Computed values

At the DFT (PBEsol) level, Bi_{i}⁰ in BiZr8 in #139 (supercell size: 27 atoms, chemical potential limit: Zr-rich) shows an E_form of 4.9 eV.